DFT results

Pt8In2P [Cmmm], substitutional tin impurity at the indium site (Sn_In), 1 in every 6 substituted
functional: DFT-r2SCAN
lattice constant a: 5.618 Å
lattice constant b: 5.619 Å
lattice constant c: 11.10 Å
mean distance from the doped site to its 12 nearest neighbours: 2.843 Å
change in volume per atom: 0.079 %

LuPb2 [I4/mmm], (101) surface, 10.9 Å film
functional: DFT-r2SCAN
mean distance to the nearest neighbour: 3.216 Å
distance between the film's outermost nuclei: 9.365 Å
shortest distance between two atoms: 3.163 Å

ScAlCl6 [R3], neutral Cl-on-Al antisite, 32-atom cell
functional: r2SCAN+D3(BJ)
mean outward shift of the defect site's first shell of neighbours: 0.261 Å
largest shift of a host atom: 0.489 Å

CaPdIn5 [P4/mmm], neutral N interstitial, 28-atom cell, from the pure elements
functional: MACE-MPA-0 (machine-learned potential)
defect formation energy: 0.40 eV

K2MgZrS4 [P2/m]
functional: DFT-r2SCAN
energy of formation: -1.72 eV per atom

Cs2MoBr6 [Fm-3m]
functional: PBEsol+DMFT
largest lasting moment of a d shell in the paramagnet: 1.914 μB
largest instantaneous moment of a d shell: 2.343 μB

CdZn4SeTe4 [Imm2], (100) surface, 6.4 Å film
functional: r2SCAN+D3(BJ)
surface energy: 0.47 J/m²

TaFePt14 [P4/mmm], neutral carbon interstitial (C_i), periodic cell with 32 atoms
functional: DFT-HSE06
net spin moment of the cell: 14.87 μB
largest spin moment on one atom: 3.821 μB

Au4Sn [I4/m]
functional: DFT-PBEsol
theoretical band gap: 0.00 eV

(101) theta-Al2Cu surface [I4/mcm], d_slab = 7.5 Å
functional: DFT-r2SCAN
work function: 4.60 eV

Mg2GdNi9 [R-3m], neutral nickel monovacancy (V_Ni) (site 3 of 3), periodic cell with 36 atoms
functional: DFT-PBEsol
remark: doubtful
net spin moment of the cell: 25.15 μB

ordered Sc0.5Al0.5N [P2/m], neutral scandium monovacancy (V_Sc) (site 1 of 2), periodic cell with 24 atoms
functional: DFT-HSE06
remark: doubtful: the moment doesn't fit the electron count, so bands are partly filled on this k-mesh
theoretical widest gap near the Fermi level: 1.131 eV
theoretical gap between filled and empty levels: 0.000 eV
net spin moment of the cell: 2.497 μB
largest spin moment on one atom: 0.331 μB

MoPt5 [P-62m], (10-10) surface, 8.3 Å film
functional: DFT-r2SCAN
density of states within about 0.2 eV of the Fermi level: 1.150 states/eV per atom

BaSrCaTcO6 [I-4]
functional: MS1
density of states within about 0.4 eV of the Fermi level: 0.560 states/eV per atom

(110) Ir4Co surface [I4/m], d_slab = 8.4 Å
functional: DFT-r2SCAN
density of states within about 0.2 eV of the Fermi level: 1.108 states/eV per atom
spin polarisation near the Fermi level: -27.88 %
largest spin moment on one atom: 1.882 μB

CaAu7 [Fm-3m], neutral Ca vacancy, 32-atom cell
functional: MS-B86bl
density of states within about 0.4 eV of the Fermi level: 0.350 states/eV per atom

(110) Hf3Fe2Cu surface [P4/mmm], d_slab = 4.4 Å
functional: DFT-HSE06
theoretical band gap: 0.00 eV

Sr2Au3Ga4Bi [C222], substitutional zinc impurity at the gold site (Zn_Au) (5-fold site), 1 in every 9 substituted
functional: DFT-PBEsol
density of states within about 0.4 eV of the Fermi level: 0.358 states/eV per atom

Ru2Co [P-3m1], (0001) surface, 18.9 Å film
functional: MS-B86bl
largest spin moment on one atom: 1.731 μB

Ca2TaPt3Ge4 [P-4m2], neutral platinum monovacancy (V_Pt) (5-fold site), 30-atom cell, chemical potentials of the pure elements
functional: r2SCAN+SOC
defect formation energy: 1.79 eV

Cs3BiTe3 [R3m]
functional: DFT-r2SCAN
volume: 49.7 Å³ per atom

Ta5Cr [C2/m]
functional: DFT-PBEsol
volume: 16.6 Å³ per atom

NaCl-type hafnium carbide, substitutional tin impurity at the hafnium site (Sn_Hf), 1 in every 16 substituted
functional: TM
density of states within about 0.4 eV of the Fermi level: 0.153 states/eV per atom

RuRh4 [C2/m], neutral O interstitial, 30-atom cell
functional: vdW-DF-C09
density of states within about 0.4 eV of the Fermi level: 1.186 states/eV per atom